Al2Ga2S7Sr2Te (space group Cm) / r²SCAN / lowest optical-branch frequency at the BZ center (negative for an imaginary mode): 48.43 cm^-1 / mean electronic dielectric constant ε∞: 4.746 / directionally averaged long-wavelength refractive index: 2.179
Na2BaO2 (space group P-3m1) / BEEF-vdW / lowest optical-branch frequency at the BZ center (negative for an imaginary mode): 91.17 cm^-1